DFT results

## δ-niobium(III) nitride
LDA results
average DOS within approximately ±0.2 eV of the Fermi level: 0.464 states/eV per atom

## Pt3Ni3GeSi2 in I-4m2, -0.75% biaxial strain in the (001) plane
r2SCAN results
average DOS within approximately ±0.2 eV of the Fermi level: 0.296 states/eV per atom

## GeSSe in #164, +0.75% biaxial strain in the (0001) plane
PBE+D3(BJ) results
average DOS within approximately ±0.2 eV of the Fermi level: 0.199 states/eV per atom
E(ε) − E(0): 0.949 meV/atom
average in-plane normal stress (+ tensile, − compressive): 1.161 GPa

## zirconium(IV) telluride (ZrTe2) in #164, +1% biaxial strain in the (0001) plane
LDA results
average DOS within approximately ±0.2 eV of the Fermi level: 0.315 states/eV per atom
avg. Fermi velocity vF: 5.087 10⁵ m/s
E(ε) − E(0): 1.581 meV/atom
average in-plane normal stress (+ tensile, − compressive): 0.935 GPa

## NbMoS4 in P-6m2, +0.5% uniaxial strain along [1-100]
PBEsol results
average DOS within approximately ±0.2 eV of the Fermi level: 0.428 states/eV per atom

## In3AlNSb3 in #25
PBE results
average DOS within approximately ±0.2 eV of the Fermi level: 0.207 states/eV per atom

## BaCaNb2O6 in #123, at 10 GPa
LAK results
average DOS within approximately ±0.2 eV of the Fermi level: 0.242 states/eV per atom

## CeRhIn5 in #123, -3.6% biaxial strain in the (001) plane
PBE results
remark: doubtful
average DOS within approximately ±0.2 eV of the Fermi level: 0.968 states/eV per atom

## TiTaSiGe in #47, -1% uniaxial strain along [100]
PBE results
average DOS within approximately ±0.2 eV of the Fermi level: 0.473 states/eV per atom
E(ε) − E(0): 0.787 meV/atom
axial stress under uniaxial loading (tensile positive): -1.423 GPa

## fcc iridium
LDA results
average DOS within approximately ±0.2 eV of the Fermi level: 0.882 states/eV per atom
avg. Fermi velocity vF: 8.156 10⁵ m/s
G_Hill: 249.9 GPa
Young's modulus E in the Hill approximation: 622.0 GPa
second-order elastic constant C11: 669.6 GPa
second-order elastic constant C12: 274.4 GPa
experiment: shear modulus 210 GPa (fcc), Young's modulus 517 GPa, C11 580 GPa (single crystal, 300 K), C12 242 GPa (fcc, 298 K)

## PrTiO2S in #123
PBE results
remark: not the ground state
average DOS within approximately ±0.2 eV of the Fermi level: 1.562 states/eV per atom
DOS spin polarization near EF: 82.28 %
maximum atom-resolved spin moment: 2.192 μB

## TaSnS4, atomically thin sheet, +1% biaxial strain in its plane
r2SCAN results
average DOS within approximately ±0.2 eV of the Fermi level: 0.409 states/eV per atom

## ZrMo2NbN4 in #65, on the lattice of ZrTi2NbN4
LDA results
average DOS within approximately ±0.2 eV of the Fermi level: 0.577 states/eV per atom

## NbSnSe4, sheet, on the lattice of NbSnS4
PBE results
average DOS within approximately ±0.2 eV of the Fermi level: 0.433 states/eV per atom

## NbSi3C2Ge2 in #38
GFN1-xTB (tight binding) results
remark: doubtful: it relaxed to a cell whose proportions differ from the given one's by over 8%
average DOS within approximately ±0.2 eV of the Fermi level: 1.010 states/eV per atom

## tantalum disilicide (TaSi2) in #70
r2SCAN results
average DOS within approximately ±0.2 eV of the Fermi level: 0.250 states/eV per atom

## Cu2ZnSnO4 in #99, at 1 GPa
PBE+D3(BJ) results
average DOS within approximately ±0.2 eV of the Fermi level: 0.309 states/eV per atom

## Pb2In in #139, on the lattice of Hg2In
SCAN results
average DOS within approximately ±0.2 eV of the Fermi level: 0.469 states/eV per atom
avg. Fermi velocity vF: 13.38 10⁵ m/s

## Sc4CdPb in #187, +2% uniaxial strain along [1-100]
LDA results
average DOS within approximately ±0.2 eV of the Fermi level: 1.403 states/eV per atom

## NbWS4 in #187, +3% biaxial strain in the (0001) plane, other dimensions held
PBE+D3(BJ) results
average DOS within approximately ±0.2 eV of the Fermi level: 0.461 states/eV per atom
E(ε) − E(0): 25.46 meV/atom
average in-plane normal stress (+ tensile, − compressive): 7.385 GPa

## rock-salt TiN in Fm-3m, +2% biaxial strain in the (110) plane, other dimensions held
PBE results
average DOS within approximately ±0.2 eV of the Fermi level: 0.453 states/eV per atom
avg. Fermi velocity vF: 6.646 10⁵ m/s
E(ε) − E(0): 15.20 meV/atom
average in-plane normal stress (+ tensile, − compressive): 11.96 GPa

## Ca2CuO2Br2, atomically thin sheet, +2.4% biaxial strain in its plane
PBE results
average DOS within approximately ±0.2 eV of the Fermi level: 0.150 states/eV per atom
E(ε) − E(0): 11.80 meV/atom
average in-plane stress σ2D (+ tensile, − compressive): 3.544 N/m

## MgPdZn2 in #225
PBE results
average DOS within approximately ±0.2 eV of the Fermi level: 0.278 states/eV per atom
avg. Fermi velocity vF: 11.81 10⁵ m/s

## Co3PdGeSi3 in R3, -3.6% uniaxial strain along [0001]
RPBE results
average DOS within approximately ±0.2 eV of the Fermi level: 0.425 states/eV per atom